Computed values

r2SCAN meta-GGA gives tetragonal Al5 Cu2 Li3 S10 (space group I-42d) a magnetization M of 0.00 μ_B/atom. r²SCAN+rVV10 gives hexagonal N17 Ti16 (space group P-6m2) a volume of 9.5 Å³ per atom. r2SCAN meta-GGA gives CuS2 (space group Pbcn) a magnetization M of 0.00 μ_B/atom. r²SCAN+rVV10 predicts that Rb3Ba4Ca8Si5As2 (space group P4/mmm) has a calculated band gap of 0.00 eV. r2SCAN meta-GGA gives a (10-12)-oriented hexagonal Al1 Ni2 Si1 surface (space group P6<sub>3</sub>/mmc) (non-spin-polarized) a workfunction of 4.47 eV. r²SCAN+rVV10 predicts that orthorhombic As1 Ga4 P1 S3 (space group Pca2<sub>1</sub>) has a density ρ of 4.07 g cm⁻³, a decomposition energy ΔE<sub>d</sub> (compound minus competing phases) of 20 meV/atom and a cohesive energy of 3.75 eV/atom. r²SCAN+rVV10 gives a (1 1 0)-oriented tetragonal Al1 Cs1 Te2 surface (space group I-42d) an IP of 5.16 eV. DFT (PBEsol) predicts that monoclinic Al1 Co6 Ga7 Ir4 Zn2 (space group C2/m) has a calculated band gap of 0.00 eV.